First-principles data

formula	system	functional	remark	standard Gibbs free energy change at 25 °C [kJ mol⁻¹]
the aqueous conversion of [La(C4H4O6)(H2O)7]⁺ (capped square antiprismatic, singlet, ligand bound by 2 carboxyl O, protonated at alcohol O ×2) to [La(C4H4O6)(H2O)6]⁺ (dodecahedral, singlet, ligand bound by 2 carboxyl O, protonated at alcohol O ×2)	balanced by liquid water; ligand, in any protonation state: L-tartrate	LC-ωPBE-D3(BJ)/SMD//B3LYP-D4 with no outer waters	not checked against measurements	-11.3
the aqueous conversion of [Co(C2H3O2)(H2O)5]⁺ (octahedral, quartet, ligand bound by 1 carboxyl O) to [Co(C2H3O2)(H2O)3]⁺ (trigonal bipyramidal, quartet, ligand bound by 2 carboxyl O)	balanced by liquid water; ligand, in any protonation state: acetate	ωB97M-V/SMD//B3LYP-D4 with no outer waters	not checked against measurements	16.7
aqueous conversion of [MnCl(OH)(H2O)4] (octahedral, sextet) to [MnCl(OH)(H2O)3] (trigonal bipyramidal, sextet)	liquid water as the balancing species	ωB97M-V/SMD//B3LYP-D4 with 12 explicit outer waters and a learned potential's vibrations	not checked against measurements; unsure by about 10 kJ/mol	2.0
aqueous conversion of [Hf(HO2)(O2)(OH)3(H2O)]²⁻ (pentagonal bipyramidal, singlet, ligand bound by 3 O, protonated at O) to [Hf(HO2)2(OH)4]²⁻ (octahedral, singlet, ligand bound by 2 O, protonated at O ×2)	balanced by liquid water; ligand, in any protonation state: peroxide	ωB97M-V/SMD//B3LYP-D4 with 12 explicit outer waters and a learned potential's vibrations	not checked against measurements; unsure by about 10 kJ/mol	37.0
aqueous conversion of [VO(C2H5NO2)(OH)2(H2O)2]⁺ (distorted octahedral, singlet, ligand bound by 1 carboxyl O, protonated at amine N) to [VO(C2H5NO2)(OH)2]⁺ (tetrahedral, singlet, ligand bound by 1 carboxyl O, protonated at amine N)	balanced by liquid water; ligand, in any protonation state: glycinate	PBE0-D3(BJ)/SMD//B3LYP-D4 with no outer waters	not checked against measurements	-15.7
aqueous conversion of [MoF2(OH)4]²⁻ (octahedral, triplet) to [MoOF2(OH)2]²⁻ (trigonal bipyramidal, singlet)	liquid water as the balancing species	r2SCAN-D4/SMD//B3LYP-D4 with no outer waters	not checked against measurements	58.4
aqueous conversion of [Cu(C5H7NO4)(H2O)3] (square pyramidal, doublet, ligand bound by 1 amine N and 1 carboxyl O) to [Cu(C5H7NO4)(H2O)2] (square pyramidal, doublet, ligand bound by 1 amine N and 2 carboxyl O)	balanced by liquid water; ligand, in any protonation state: L-glutamate	PBE0-D3(BJ)/SMD//B3LYP-D4 with no outer waters	not checked against measurements	3.8
aqueous conversion of [Ge(C3H4O3)(OH)2(H2O)] (trigonal bipyramidal, singlet, ligand bound by 1 alcohol O and 1 carboxyl O) to [Ge(C3H5O3)(OH)3] (trigonal bipyramidal, singlet, ligand bound by 1 alcohol O and 1 carboxyl O, protonated at carboxyl O)	balanced by liquid water; ligand, in any protonation state: L-lactate	ωB97M-V/SMD//B3LYP-D4 with 12 explicit outer waters and a learned potential's vibrations	not checked against measurements; unsure by about 10 kJ/mol	16.0
aqueous conversion of [Zn(NO2)(H2O)4]⁺ (distorted octahedral, singlet, ligand bound by 2 O) to [Zn(NO2)(H2O)3]⁺ (trigonal bipyramidal, singlet, ligand bound by 2 O)	balanced by liquid water; ligand, in any protonation state: nitrite	ωB97M-V/SMD//B3LYP-D4 with no outer waters	not checked against measurements	10.8
aqueous conversion of [Ni(C7H5N2)(H2O)5]⁺ (octahedral, triplet, ligand bound by 1 ring N) to [Ni(C7H6N2)(OH)(H2O)4]⁺ (octahedral, triplet, ligand bound by 1 ring N, protonated at ring N)	balanced by liquid water; ligand, in any protonation state: benzimidazole	ωB97M-V/SMD//B3LYP-D4 with no outer waters	not checked against measurements	8.1
the aqueous conversion of [Zn(C2H3N)(H2O)5]²⁺ (octahedral, singlet, ligand bound by 1 N) to [Zn(C2H3N)(H2O)4]²⁺ (trigonal bipyramidal, singlet, ligand bound by 1 N)	balanced by liquid water; ligand, in any protonation state: acetonitrile	r2SCAN-D4/SMD//B3LYP-D4 with no outer waters	not checked against measurements	16.4
the aqueous conversion of [Hf(C5H7O2)(OH)(H2O)4]²⁺ (pentagonal bipyramidal, singlet, ligand bound by 2 carbonyl O) to [Hf(C5H7O2)(OH)(H2O)5]²⁺ (dodecahedral, singlet, ligand bound by 2 carbonyl O)	balanced by liquid water; ligand, in any protonation state: acetylacetonate	r2SCAN-D4/SMD//B3LYP-D4 with no outer waters	not checked against measurements	11.6